Computed values

## Al2In3N3P2 (R3m)
PBEsol results
mean atomic volume: 17.0 Å³/atom

## Ruddlesden-Popper ZrBa2O4, -1% uniaxial strain along [100]
DD-RSH-CAM results
calculated minimum direct energy gap: 6.080 eV

## ZnLu2BaSe5 (I4/mcm)
r2SCAN results
ΔHf: -1.78 eV atom⁻¹

## NiPt (R-3m), +1.5% biaxial strain in the (10-10) plane
PBEsol results
wavenumber of the lowest-lying optical phonon at the Brillouin zone centre (negative if imaginary): 126.9 cm⁻¹